We ran DFT-r2SCAN on the (010) surface of BaMoO3(SeO3) [P21/c] (ending in half a plane of O over O, Mo, half a plane of O and Se) and found that its surface energy is 0.40 J/m^2.